Calculated properties

1. Fe5N (C2/c): r2SCAN crystal density 7.35 g cm⁻³, ΔE vs. competing phases 41 meV/atom, cohesive energy 4.72 eV/atom, total density of states (TDOS) at EF 0.45 per eV per atom
2. Cu2GeSb2S6 (Cm, No. 8): r2SCAN+rVV10 crystal density 4.04 g cm⁻³, ΔE vs. competing phases 67 meV/atom, cohesive energy 3.60 eV/atom
3. In3O4 (C2/m, No. 12): r2SCAN crystal density 5.52 g cm⁻³, ΔE vs. competing phases 135 meV/atom, cohesive energy 4.28 eV/atom
4. Ti2TaN2 (R-3m): r2SCAN crystal density 8.68 g cm⁻³, ΔE vs. competing phases 235 meV/atom, cohesive energy 6.71 eV/atom, total density of states (TDOS) at EF 0.39 per eV per atom